crystal	method	remark	log10 of an upper bound on the high-pressure rate constant in s⁻¹ at 200 °C	log10 of an upper bound on the high-pressure rate constant in s⁻¹ at 300 °C	log10 of an upper bound on the high-pressure rate constant in s⁻¹ at 400 °C
gas-phase reaction HfF4(NH3) → HfF4 + NH3	a collision-limit estimate on r2SCAN-D4//PBE0-D3(BJ)	not checked against measurements	5.9	7.8	9.1